Simulation summary

According to DFT-PBEsol, vacancy-compensated Er-doped Pca2₁ ZrO2, Er on 6.25% of cation sites and vacancies on 1.56% of O sites ((001) thin film, in-plane biaxial strain +2%, one Zr30Er2O63 quasirandom supercell, homogeneous ferroelectric switching along the polar/spacer layer-exchange path) (remark: not checked against measurements; probably an upper bound) has a barrier height for polarization switching of 12.3 meV per formula unit. According to DD-r²SCAN, a pair made of a lanthanum atom occupying a hafnium lattice site and the lithium interstitial (La_Hf–Li_i) in monoclinic HfO2 (lowest formation energy configuration for each q) (remark: the supercell may bias an open shell's anisotropy; not checked against measurements) has a lowest eigenvalue of the elastic dipole tensor in charge state +2, with the Fermi level at the VBM (positive for lattice expansion) of 12.1 eV, a median eigenvalue of P_ij for q = +2 and E_F = E_v (positive = lattice expansion) of 19.4 eV and a largest principal elastic dipole component, q = +2, Fermi level referenced to and set at the VBM (positive sign for lattice dilation) of 31.5 eV. At the DFT (r2SCAN) level, Ag3 Sn1 in Pmmn, no. 59 (D0a, b < c < a, (010)[001] shear, other stress components relaxed) shows a G (small strain) of 31 GPa. According to DFT-PBEsol, the band of the bend of OH bonded to Ga and Hf (the higher in wavenumber of 2 such; one mode per cell) at the reacting site after the step O-HfCl3* + H2O → O-HfCl2(OH)* + HCl (earlier: HfCl4 binds at O-H and loses Cl as HCl) on OH-terminated amorphous InGaZnO4 (6.9 OH nm⁻²) (in-plane cell area of 1.2 nm²) (remark: not checked against measurements; one small patch, and a learned potential made the glass; other bonds also changed, which the equation doesn't show; the product may have lower forms) has an I_IR per cell (E ⊥ surface) of 26 km/mol. At the DFT (r2SCAN) level, an In atom (bonded to 5 O; 2.83 Å from the defect) at interstitial H (charge +1; as a hydroxyl; nearest metals Zn at 2.5 Å, Zn at 2.6 Å, Zn at 2.6 Å, In at 2.6 Å and In at 2.8 Å) in amorphous In-Zn-O with In:Zn = 1:1 (remark: not checked against measurements; a learned potential made the glass; without the cell's charged background, about 0.2 eV higher per unit of positive charge; with the core hole its sign may differ) shows an initial-state In 1s core-level shift (CLS) from the mean In binding energy in the defect-free film of 0.09 eV and an In 1s binding energy shift in the initial-state approximation, relative to the same atom without the defect of 0.10 eV. At the DFT (LDA) level, an anatase-phase TiO2/HfO2 superlattice with (100) interfaces (alternating 2 and 1 cation layers, stress-free, SG C2/m, directions along the undistorted anatase axes) (remark: the same calculation in r2SCAN+rVV10 missed its lab check; functionals give different space groups) shows a soft TO mode frequency for E ∥ a of 238 cm⁻¹, a frequency of the b-polarised soft phonon of 56 cm⁻¹, a soft TO mode frequency for E ∥ c of 303 cm⁻¹, a relative weight of the soft mode in the phonon part of the permittivity (E ∥ a) of 0.70, a fractional soft-mode contribution to ε_ion along b of 0.14 and a soft-mode share of the c-axis lattice permittivity of 0.65. At the TASK on r²SCAN geometries level, Al-doped InP (F-43m, 3.1×10²⁰ cm⁻³, 1.56% of In sites substituted) (periodic impurity array (q = 0), undoped r2SCAN+rVV10 latt. params., w/o SOC) (remark: not checked against measurements) shows an E_V(doped) − E_V(undoped) with the host cores aligned of -0.011 eV, an unfolded spectral weight of the valence band maximum of 99 %, a fraction of the valence band edge state on aluminum of 0.1 %, an energy shift of the bottom of the conduction band on doping, with the cores of the host atoms lined up of 0.007 eV, a conduction-band-edge spectral weight after doping of 100 % and an Al-projected weight of the conduction-band edge of 0.3 %. According to PBEsol (partly with r²SCAN force constants) + T-matrix and Boltzmann transport, a silicon atom occupying a nitrogen lattice site (Si_N) in hexagonal GaN (neutral defect, S = 1/2, concentration 1 × 10²⁰ cm⁻³, directionally averaged) (remark: the same calculation in r2SCAN missed its lab check; leaves out scattering by the defect's spin or reorientation; the change in the bonds probably reaches beyond the atoms calculated; from a small supercell, whose images affect the defect strongly) has a drop in κ_lat at T = 300 K of 66 % and an added lattice thermal resistivity Δ(1/κ_L) at 300 K of 8.7 m K/kW. According to DFT (r2SCAN), a Zn atom (bonded to 4 O; 3.08 Å from the defect) at interstitial H (charge -1; as a hydroxyl; nearest metals Ga at 2.4 Å, In at 2.5 Å, Ga at 2.5 Å, Zn at 2.6 Å and Zn at 2.6 Å) in In-Ga-Zn oxide (amorphous, 5:1:6 metal atomic ratio) (remark: such values missed their lab check; a learned potential made the glass; it may ionize in a larger cell; metals trap two of the electrons, and in HSE06 such forms are almost never as stable as charge +1; includes a lasting rearrangement of the glass; the sign means little, as η is near 1) has a ⁶⁷Zn NQCC (C_Q) of 19.7 MHz and a quadrupole asymmetry parameter η of 0.95. At the RPBE on r²SCAN+rVV10 geometries level, a shorted capacitor of tetragonal (P4mm) PbTiO3 (001) on SrO-ended SrRuO3(001) and under SrO-ended SrMoO3(001) (17 cation planes thick, ending in TiO2, cubic perovskite SrRuO3 and cubic perovskite SrMoO3 strained to fit the film, abrupt single-domain model, polarized away from the top interface) (remark: the same calculation in HSE06 missed its lab check; carriers spilled into the film in r2SCAN+rVV10, so barriers and fields reflect a pinned band edge, not the interface) shows an n-type Schottky barrier with polarisation pointing away from the interface of 0.68 eV, an n-type SBH (polarization into the interface) of -0.37 eV, a hole Schottky barrier height with polarization pointing away from the interface of 1.05 eV and a hole SBH at the interface on the head side of the polarization vector of 2.10 eV. According to RPBE//rev-vdW-DF2, SiH3SiH2 adsorbed on Si-terminated tetragonal MoSi2(112) precovered with 8.1 Cl per nm² (1.24 nm² cell) (remark: the same calculation in rev-vdW-DF2 missed its lab check on clean surfaces; the surface itself rearranges; the layer rearranges into a higher form than its reference, and a lower one may exist; the layer has a lower arrangement that the search missed; may include a further rebuilding of the surface) has a formation energy (reference species: SiH4(g), H2(g)) of 1.29 eV and an E_ads − E_ads(clean surface), positive if weaker of 1.66 eV. At the DFT (LDA) level, ZrSSe over ZrS2 (S, Zr and Se planes from the bottom up) under AbC AcB-to-AbC BaC sliding (registry given bottom first, anions in caps, strained to a shared lattice constant a) (remark: not checked against measurements; the LDA lacks long-range dispersion) shows a layer–layer binding energy per unit area, AbC BaC stacked of 10.83 meV/Å². According to rev-vdW-DF2, an ordered monolayer of the phosphonic acid C11H25O3P (R-PO(OH)2 → RPO3H* + H*, R = undecyl, H* on a surface anion) on clean wurtzite ZnO(10-10) slab (2.39 × 10¹⁴ molecules/cm², 2 per cell) (remark: this kind of calculation missed its lab check; such changes were mostly too negative; protons moved, so the layer isn't quite the equation's product) has a work function shift ΔΦ on coating (vacuum-level step, excluding band bending) of -0.15 eV. At the hybrid DFT (HSE06) level, Si on Al's site next to Zn on Al's site in α-Al2O3 in R-3c (charge +1, spin 1/2, about C1 symmetry, nucleus: O with 3 Al at 1.87 to 1.95 Å and 1 Zn at 1.92 Å, 3.91 Å from the atom with the most spin) shows a ¹⁷O A_iso of -23.7 MHz, a uniaxial hyperfine constant b of the oxygen-17 nucleus (A∥ = a + 2b) of -29.9 MHz, a ¹⁷O NQCC of -4.44 MHz, a η of 0.74, a Voronoi spin population of the atom of 0.174 electrons and an atomic s spin population ρ_s (PAW sphere) of 0.004 electrons. At the HSE06 on r²SCAN geometries level, an O atom (neighbours Ga at 1.86 Å (which has 4 O), Ga at 1.93 Å (3 O), Ga at 1.94 Å (5 O); 2.71 Å from the defect) at an O vacancy holding one H (charge 0; as H on metal; the missing O was bonded to 2 Ga and 1 Zn; nearest metals Ga at 1.6 Å, Zn at 2.1 Å, Ga at 2.8 Å, Ga at 3.1 Å and Ga at 3.2 Å) in amorphous Ga-Zn-O with Ga:Zn = 5:1 (remark: a learned potential made the glass; this form is never the stable one in HSE06) shows a s contribution to the local spin moment in the PAW sphere of 0.012 electrons and a n_p↑ − n_p↓ within the atomic PAW sphere of 0.058 electrons. At the self-consistent HSE06 on r²SCAN+rVV10 geometries level, a polar o-phase (Pca21) HfO2(001) capacitor with VO2-terminated SrVO3(001) top and bottom electrodes shorted together (8 cation planes, electrodes of cubic perovskite SrVO3 strained to the film lattice, abrupt interfaces and one polar domain, P referenced to centrosymmetric cubic fluorite) (remark: not checked against measurements; the electrode is strained by up to 7.2%; an electrode reconstructed; sensitive to spin; a hybrid is unreliable in the metal) shows an out-of-plane electric field E_z inside the film (negative if antiparallel to P) of 4.7 MV/cm. According to BEEF-vdW on rev-vdW-DF2 geometries, an ordered monolayer of the carboxylic acid C12H24O3 (R-COOH → RCOO* + ½ H2, R = 11-hydroxyundecyl) on pristine Ag(111) (4.63 × 10¹⁴ molecules/cm², 1 per cell) (remark: this kind of calculation missed its lab check; such changes were mostly too negative) has an overlayer-induced change in work function ΔW of 0.29 eV. According to CCSD(T)//ωB97X-D3(BJ), the gas-phase dissociative ionization e⁻ + CrO2H(OiPr) → CrO2(OiPr)⁺ (rearranged) + H + 2 e⁻ (remark: not checked against measurements; some of this molecule's thresholds have a large triples correction) has an E_th (thermochemical, 0 K) of 10.55 eV. At the DD-r²SCAN + one-dimensional multiphonon theory with HSE06 coupling level, Cr on Ti's site in rutile TiO2 in P42/mnm (net spin 1 μB at charge +1 and 2 μB at charge 0) (remark: a lower electronic state was found; depends on the cell's size; the host also self-traps holes; other routes probably dominate; such values missed their lab check badly, and real capture can be far faster) shows a σ_p(T = 300 K) for direct multiphonon capture of a hole at a defect of charge 0 of 1.7e-17 cm². According to DFT-PBEsol, the band of the bend of SiH bonded to three Si (mixed with the bend of SiH bonded to Ge and two Si; 4 modes per cell) beside the reacting site before the step SiH2Cl2(g) → SiH2Cl* + Cl* (at two bonded surface atoms (bare Si and bare Ge)) on Si(110) slab with H atoms on the remaining surface sites (in-plane cell area of 1.3 nm²) (remark: not checked against measurements) has an I_IR per cell (E ⊥ surface) of 2.3 km/mol. According to r²SCAN with semicore states, an In atom (bonded to 6 O at 2.12 to 2.52 Å) in amorphous In-Zn-O with In:Zn = 2:1 (melt-quench model no. 8, without defects) (remark: such values missed their lab check, which had only other elements; a learned potential made the glass; the sign means little, as η is near 1) has a ¹¹⁵In NMR quadrupolar coupling parameter C_Q of 122 MHz. According to binary-encounter-Bethe (BEB) theory on G0W0 levels//ωB97X-D3(BJ), gaseous Ta(NtBu)(NEt2)2 (name: (tert-butylimido)bis(diethylamido)tantalum) (remark: not checked against measurements) has a maximum total ionisation cross section by electron impact of 49.9 Å² and an electron energy at the peak of the ionisation cross section of 71 eV. At the r²SCAN+rVV10 level, the reaction Co(C5H5)(CO)* → Co(C5H5)* + CO* (further dissociation; following CoCp(CO)2 → Co(C5H5)(CO)* + CO*; the grafted Co is bonded to four Ta of the surface) on bare Ta(110) surface (A = 1.23 nm² per surface cell) shows a zero-point vibrational contribution to the energy of reaction of -0.01 eV. According to binary-encounter-Bethe (BEB) theory on G0W0 levels//ωB97X-D3(BJ), gaseous Si(SiCl3)Cl2 (name: dichloro(trichlorosilyl)silicon) (remark: this method missed its lab check) has a maximum total ionisation cross section by electron impact of 22.5 Å².